First-principles data

Calculations on alpha-LiAlO$_2$ (space group R$\bar{3}$m) with PBEsol yield an electron band mass of 0.52 m0.
Calculations on β-GaSe (space group P6$_3$/mmc) (under +1.12% shear between [1$\bar{1}$00] and [0001]) with PBE+D3(BJ) yield an electron band mass of 0.11 m0. Experiment gives unstrained GaSe (hexagonal, P63/mmc) an electron mass of 1.6 m_e (along c).
With TPSS, we obtain for Br5 Cs3 Mg1 (space group I4/mcm) an electron band mass of 0.36 m0.
With PBE+D3(BJ), we obtain for ordered W$_{0.75}$Mo$_{0.25}$Se$_2$ (space group Pmm2) (+3% (010) biaxial strain) an electron band mass of 0.58 m0.
With LAK, we obtain for Ge2Si (space group P3m1) (+1.5% uniaxial strain along [11-20]) an electron band mass of 0.33 m0.
Calculations on Al1 Ga1 In1 N3 (space group P3m1) with PBEsol yield an electron band mass of 0.13 m0.
Calculations on Hf2 O8 Ti1 V1 (space group Cm) with r2SCAN (remark: doubtful) yield an electron band mass of 2.26 m0.
With WC, we obtain for Bi1 Na1 O6 Ti2 (space group P4/mmm) an electron band mass of 0.66 m0.
With PBEsol, we obtain for a 2D form of Ge1 P1 an electron band mass of 0.25 m0.
With GLLB-SC, we obtain for WMo3Te8 (space group Pmm2) (remark: doubtful) an electron band mass of 0.52 m0.
Calculations on S1 Se1 W1 (space group Cm) (+0.8% (100) biaxial strain) with GFN1-xTB (tight binding) yield an electron band mass of 0.62 m0.
Calculations on ordered Na$_{0.5}$Li$_{0.5}$C (space group Imm2) (+3% (010) biaxial strain) with r2SCAN+D3(BJ) yield an electron band mass of 0.74 m0.
With PBE, we obtain for La1 Nb2 O8 Y1 (space group C2) (under +3.38% shear between [001] and [010]) (remark: doubtful) an electron band mass of 1.47 m0.
With PBEsol, we obtain for Cs1 H6 Mn1 Na1 (space group F$\bar{4}$3m) an electron band mass of 2.67 m0.
With PBE, we obtain for In1 O3 Sc1 (space group C2/m) an electron band mass of 0.42 m0.
With PBE+D3(BJ), we obtain for Ba1 Li4 N2 (space group I4$_1$/amd) (+1% biaxial strain in (110), no Poisson relaxation) an electron band mass of 0.29 m0.
With PBE, we obtain for Ga1 O3 Sc1 (space group R3c) (remark: doubtful) an electron band mass of 0.47 m0.
With LDA, we obtain for palmierite-type Sr$_3$P$_2$O$_8$ (+1.6% (0001) biaxial strain) an electron band mass of 0.45 m0.
With PBE, we obtain for Ge2 O6 Sn1 (space group C2) (+2.4% (001) biaxial strain) an electron band mass of 0.43 m0.
Calculations on Co1 Li1 O1 Se1 (space group R3m) (under 6 GPa) with PBEsol yield an electron band mass of 1.82 m0.
Calculations on Ge1 Mg1 O2 (space group P4mm) (under 3 GPa) with GLLB-SC yield an electron band mass of 0.52 m0.
With GLLB-SC, we obtain for 3C-SiC (space group F$\bar{4}$3m) (+3% axial strain in the [110] direction) an electron band mass of 0.31 m0. In experiments on unstrained SiC (zincblende, F-43m), the electron mass is 0.31 m_e.
Calculations on As2 Ga2 Sr1 (space group P2$_1$/c) with PBE yield an electron band mass of 0.32 m0.
With LDA, we obtain for Ag2Se (space group Pn-3m) an electron band mass of 0.27 m0. Measurements on Ag2Se (P212121) find an electron mass of 0.1 m_e (in equilibrium with selenium).